DFT results

Ba₂In₇Al (space group P4̄m2), neutral In_Al center, supercell size: 40 atoms
functional: optB88-vdW
electronic DOS in a window of about ±0.4 eV centered on the Fermi energy: 0.315 states/eV per atom